{"compound": "WMoTaC3", "space_group": "P-6, hexagonal", "system": "on the lattice of WMoCrC3", "method": "DFT (r2SCAN)", "remark": "without LO-TO splitting", "highest zone-center phonon [cm-1]": 748}
{"compound": "Ta2NbAl9", "space_group": "Fmmm", "method": "optB88-vdW", "volume [Å³/atom]": 16.0}
{"compound": "IrPdNi2Si2", "space_group": "P4mm, tetragonal", "method": "DFT-PBEsol", "formation energy [eV/atom]": -0.65}
{"compound": "VPd2Ni2", "space_group": "C2/m, monoclinic", "method": "hybrid DFT (HSE06)", "density of states within about 0.2 eV of the Fermi level [states/eV per atom]": 0.583, "shear modulus (Hill average) [GPa]": 49.58, "Young's modulus (Hill average) [GPa]": 137.2, "Poisson's ratio (Hill average)": 0.384, "longitudinal speed of sound in a polycrystal [km/s]": 5.127, "transverse speed of sound in a polycrystal [km/s]": 2.228}
{"compound": "Na2ZnSnCl6", "space_group": "R3, rhombohedral", "method": "PET-MAD-S 1.6 (machine-learned potential)", "lowest optical phonon at the zone centre (negative if imaginary) [cm⁻¹]": 62.36}
{"compound": "Hg3ZnSe4", "space_group": "R3m", "system": "+1% biaxial strain in the (11-20) plane", "method": "r2SCANh", "energy relative to the unstrained cell [meV/atom]": 1.521, "mean in-plane stress, positive in tension [GPa]": 0.873}
{"compound": "AgNa2LaI6", "space_group": "R3, rhombohedral", "method": "HSE06+BSE", "remark": "doubtful", "binding energy of the lowest direct exciton [eV]": 0.724, "energy of the lowest bright exciton [eV]": 3.282, "refractive index at 589 nm with excitons": 2.283}
{"compound": "ordered In0.5Al1.5NSb", "space_group": "R3m, rhombohedral", "method": "DFT (r2SCAN)", "density of states within about 0.2 eV of the Fermi level [states/eV per atom]": 0.148}
{"compound": "ordered Cd0.75Zn0.25S0.25Te0.75", "space_group": "R3m, rhombohedral", "system": "-1.5% biaxial strain in the (11-20) plane", "method": "DFT (r2SCAN)", "calculated smallest direct gap [eV]": 0.714}
{"compound": "Li3TaS4", "space_group": "P-43m, cubic", "method": "rSCAN", "volume [Å³/atom]": 28.2}
{"compound": "RuPtP", "space_group": "F-43m", "method": "PET-OMAD-S (machine-learned potential)", "formation energy [eV/atom]": -0.52}
{"compound": "La4Sc", "space_group": "R-3m, rhombohedral", "system": "at 1 GPa", "method": "PET-MAD-S 1.6 (machine-learned potential)", "remark": "without LO-TO splitting", "highest zone-center phonon [cm-1]": 133}
{"compound": "Zr2TiRh", "space_group": "P4/mmm, tetragonal", "method": "MACE-MPA-0 (machine-learned potential)", "shear modulus (Hill average) [GPa]": 38.89, "Young's modulus (Hill average) [GPa]": 106.2, "elastic constant C11 [GPa]": 197.8, "elastic constant C12 [GPa]": 111.2, "elastic constant C13 [GPa]": 105.7, "elastic constant C33 [GPa]": 151.2}
{"compound": "TaCoCu4", "space_group": "F-43m, cubic", "system": "on the lattice of TaIrCu4", "method": "DFT (r2SCAN)", "spin polarisation near the Fermi level [%]": 0.51, "largest spin moment on one atom [μB]": 1.675}
{"compound": "Ca3InO", "space_group": "Pm-3m, cubic", "system": "at 2 GPa", "method": "DFT (LDA)", "density of states within about 0.2 eV of the Fermi level [states/eV per atom]": 0.759}
{"compound": "ordered Cs0.5Rb0.5CaSb", "space_group": "P4mm, tetragonal", "method": "DFT (r2SCAN)", "remark": "without LO-TO splitting", "highest zone-center phonon [cm-1]": 196}
{"compound": "BeZn3At8", "space_group": "C2", "method": "r2SCAN+D3(BJ)", "hole mass (harmonic mean over directions) [m_e]": 0.529, "highest zone-centre vibration of the computed cell [cm⁻¹]": 388.7, "energy of mixing from BeAt2 and ZnAt2 in the Ibam structure [meV/atom]": 4.038}
{"compound": "MgCdZnS3", "space_group": "P3m1, trigonal", "system": "-2.4% biaxial strain in the (0001) plane", "method": "DFT-PBEsol", "volume [Å³/atom]": 21.5}
{"compound": "AuCuCl6", "space_group": "R-3, rhombohedral", "method": "PET-MAD-S 1.6 (machine-learned potential)", "remark": "without LO-TO splitting", "highest zone-center phonon [cm-1]": 297}
{"compound": "Hf2GeN4", "space_group": "I-42d, tetragonal", "system": "-2.4% uniaxial strain along [001]", "method": "DFT (LDA)", "volume [Å³/atom]": 12.1}
{"compound": "MgBi2O6", "space_group": "P-31m, trigonal", "method": "DFT (r2SCAN)", "volume [Å³/atom]": 12.9}
{"compound": "Cr5Pt", "space_group": "Cmmm, orthorhombic", "method": "PET-OMat-S (machine-learned potential)", "remark": "without LO-TO splitting", "highest zone-center phonon [cm-1]": 280}
{"compound": "BaSrBiVO6", "space_group": "R3", "system": "on the lattice of BaSrBiSbO6", "method": "LC-ωPBE", "calculated band gap [eV]": 8.12}
{"compound": "Cd2Au3Si", "space_group": "R-3m, rhombohedral", "method": "DFT (r2SCAN)", "density [g/cm³]": 12.67, "mean distance to the nearest neighbour [Å]": 2.702, "lattice constant a [Å]": 5.668, "lattice constant c [Å]": 11.93, "mean distance from the Au site to its 12 nearest neighbours [Å]": 2.937}